{"compound": "Heusler NbNi2Ga (110)", "system": "film thickness 6.3 Å", "method": "LDA", "density of states within about 0.2 eV of the Fermi level [states/eV per atom]": 0.971}
{"compound": "Pt5Au", "space_group": "P4/mmm", "system": "(110) surface, 7.9 Å film", "method": "r²SCAN+SOC", "density of states within about 0.2 eV of the Fermi level [states/eV per atom]": 1.249}
{"compound": "YTi2Ir2", "system": "(100) surface slab, film thickness ~8 Å, plane indexed on the ordered lattice, Rh replacing the outermost Ir atoms", "method": "HSE06", "density of states within about 0.2 eV of the Fermi level [states/eV per atom]": 0.502, "spin polarisation near the Fermi level [%]": 19.81, "largest spin moment on one atom [μB]": 0.773}
{"compound": "Ru2CoCuAl4", "system": "(110) surface slab, around 8 Å in thickness", "method": "LDA", "density of states within about 0.2 eV of the Fermi level [states/eV per atom]": 0.641, "largest spin moment on one atom [μB]": 0.002}
{"compound": "Mn2CoAl", "space_group": "P4mm", "method": "r2SCAN", "density of states within about 0.2 eV of the Fermi level [states/eV per atom]": 0.554, "mean Fermi velocity [10⁵ m/s]": 3.245, "spin polarisation near the Fermi level [%]": -19.01, "largest spin moment on one atom [μB]": 3.398}
{"compound": "Ti3In3Al2", "system": "(10-10) surface slab, film thickness ~13 Å, plane indexed on the ordered lattice, Sn replacing the outermost Al atoms", "method": "SOGGA", "density of states within about 0.2 eV of the Fermi level [states/eV per atom]": 0.726}
{"compound": "HfPd2In", "space_group": "P4/mmm", "method": "PBEsol", "density of states within about 0.2 eV of the Fermi level [states/eV per atom]": 0.505, "mean Fermi velocity [10⁵ m/s]": 4.222}
{"compound": "Hf4C2AsSe (11-20)", "space_group": "P-6m2", "system": "film thickness 8.5 Å", "method": "PBEsol", "density of states within about 0.2 eV of the Fermi level [states/eV per atom]": 0.465}